{"compound": "trimethylsilylated α-cristobalite SiO₂(101) (2.4 OSiMe3/nm², 2.4 OH/nm²)", "system": "C atom (in a molecule with no bond to the surface; bonded to H and 2 C; one of 5 alike) of intact adsorbed benzaldehyde, adsorption density 0.61 nm⁻²", "method": "r2SCAN ΔSCF on r2SCAN+rVV10 geometries", "remark": "not checked against measurements; one of several forms of this termination; at best metastable, as a reacted form is lower", "core-level C 1s binding-energy shift (relative to C bonded to H and 2 C in gaseous benzaldehyde, a mean over 5 such atoms) [eV]": -0.50, "initial-state part of the C 1s shift (relative to C bonded to H and 2 C in gaseous benzaldehyde, a mean over 5 such atoms) [eV]": 0.18, "final-state (screening) part of the C 1s shift (relative to C bonded to H and 2 C in gaseous benzaldehyde, a mean over 5 such atoms) [eV]": -0.68}
{"compound": "fluorinated (-111) surface of monoclinic HfO₂ with 18.3 F atoms per nm²", "system": "C atom (bonded to H and 2 C; one of 5 alike) of intact adsorbed aniline, adsorption density 0.76 nm⁻²", "method": "HSE06 ΔSCF on r2SCAN+rVV10 geometries", "remark": "not checked against measurements; the surface is metastable, as it has a lower form; a bond of the surface opens", "C 1s core-level shift (CLS) vs. C bonded to H and 2 C in gas-phase aniline, averaged over 5 such atoms [eV]": 0.89}